Computed values

| Compound | Space group | Method | Result | experiment |
|---|---|---|---|---|
| tetragonal NaAlSiS4 | No. 82 | r2SCAN, of the electrons alone, at long wavelengths | n 2.035; Δn 0.008 | - |
| trigonal Na3AlF6 | No. 163 | r2SCAN, of the electrons alone, at long wavelengths | Δn 0.001; n 1.326 | Na3AlF6 (cryolite, P21/c): size of the birefringence = 0.001 (single crystal, at 589 nm), refractive index = 1.34 (at 589 nm, natural mineral) |
| cubic LuTi3H8 | No. 221 | r2SCAN | ΔEf -0.56 eV atom⁻¹ | - |
| CsLiBe2Cl6 | P1 | HSE06 | calculated minimum direct band gap 7.62 eV | - |
| hexagonal PrPd6Si4(0001) surface | No. 187 | r2SCAN | surface energy per unit area 1.43 J/m^2 | - |
| tetragonal CsIrAs | No. 129 | r2SCAN | intraband plasma energy at the r2SCAN level 2.89 eV; ρ(300 K) for 8 nm × 8 nm wire from r2SCAN 48.1 uOhm cm; r2SCAN electron-phonon resistivity at 77 K in the Ziman approximation 6.80 uOhm cm; r2SCAN relative temperature coefficient of the electron-phonon resistivity, d(ln ρ)/dT, at room temperature 0.35 % per K; Drude momentum relaxation time at room temperature calculated with r²SCAN 16.5 fs; maximum-to-minimum directional resistivity ratio from the r²SCAN functional 7.65 | - |
| trigonal HgBr2 | No. 164 | r2SCAN+D4, averaged at 300 K | average effective mass of holes 1.25 m_e | - |
| rhombohedral HgMnS2 | No. 160 | r2SCAN+rVV10 | V/N 23.3 Å³ per atom | - |